We ran HSE06 on amorphous Si85Sc9Ta6 oxynitride with 18% N (remark: a learned potential made the glass) and found that its theoretical gap with tail states is 3.861 eV.
When glassy Hf0.59Al0.41O1.218N0.385 is calculated with r2SCAN (remark: a learned potential made the glass), the static dielectric constant is 16.480.